Ir5Fe3 in #65; r2SCAN; ρ: 17.25 g/cc; energy relative to competing phases: 42 meV/atom; cohesive energy of the solid: 6.32 eV atom⁻¹; density of states at the Fermi energy: 0.82 per eV per atom
YPd2 in I4/mmm; r2SCAN; ρ: 8.59 g/cc; energy relative to competing phases: 55 meV/atom; cohesive energy of the solid: 4.97 eV atom⁻¹; density of states at the Fermi energy: 0.43 per eV per atom
WYO4 in #2; r2SCAN; ρ: 7.12 g/cc; energy relative to competing phases: 98 meV/atom; cohesive energy of the solid: 6.83 eV atom⁻¹
WTa3S8 in #28; r²SCAN+rVV10; ρ: 6.99 g/cc; energy relative to competing phases: 47 meV/atom; cohesive energy of the solid: 5.92 eV atom⁻¹; density of states at the Fermi energy: 0.24 per eV per atom
Ge6SiO8 in F-43m; r2SCAN; ρ: 4.08 g/cc; energy relative to competing phases: 169 meV/atom; cohesive energy of the solid: 4.90 eV atom⁻¹
SrBiO3 in P21/c; r2SCAN; ρ: 7.38 g/cc; energy relative to competing phases: -4 meV/atom; cohesive energy of the solid: 4.49 eV atom⁻¹
W2Mg3O10 in #15; r²SCAN+U; ρ: 5.91 g/cc; energy relative to competing phases: 142 meV/atom
HfHg in P-3m1; r2SCAN; ρ: 14.22 g/cc; cohesive energy of the solid: 3.46 eV atom⁻¹; density of states at the Fermi energy: 0.554 per eV per atom
ordered Sc0.5In0.5N in #166; r2SCAN; ρ: 6.50 g/cc; energy relative to competing phases: 117 meV/atom; cohesive energy of the solid: 5.02 eV atom⁻¹
GeSiSb2As2 in P3m1; r2SCAN; ρ: 4.68 g/cc; energy relative to competing phases: 81 meV/atom; cohesive energy of the solid: 3.21 eV atom⁻¹
In2Sr9As6Te3 in #12; r²SCAN+rVV10; ρ: 4.74 g/cc; energy relative to competing phases: 64 meV/atom; cohesive energy of the solid: 3.82 eV atom⁻¹
AuNi5B4 in #12; PBEsol; ρ: 9.83 g/cc; energy relative to competing phases: 43 meV/atom; density of states at the Fermi energy: 0.36 per eV per atom
Ba2Mo2O5HF7 in #2; r2SCAN; ρ: 4.78 g/cc; energy relative to competing phases: 9 meV/atom; cohesive energy of the solid: 5.14 eV atom⁻¹
Bi2SrO4 in #62; r²SCAN+rVV10; ρ: 8.29 g/cc; energy relative to competing phases: 10 meV/atom; cohesive energy of the solid: 4.50 eV atom⁻¹; vs experiment: Bi2SrO4 (C2/m): density 7.392 g/cm³ (from XRD lattice parameters)
Hf2BaCs2O6 in #139; r2SCAN; ρ: 6.82 g/cc; energy relative to competing phases: 106 meV/atom; cohesive energy of the solid: 6.04 eV atom⁻¹
ZnGa3Ge2As3Te in P-3m1; r²SCAN+rVV10; ρ: 5.46 g/cc; energy relative to competing phases: 92 meV/atom; cohesive energy of the solid: 3.34 eV atom⁻¹; density of states at the Fermi energy: 0.21 per eV per atom